With LC-ωPBE-D3(BJ)/SMD//B3LYP-D4, we obtain for the aqueous reaction H2O2 + GeH2(GeH3)2 → GeH2(OOH)(GeH3) + GeH4 (undissociated molecules at 1 mol/L in pure water, no explicit solvent) (remark: checked against only a few measurements) a Gibbs free energy change for the reaction at 25 °C of 20.9 kJ/mol.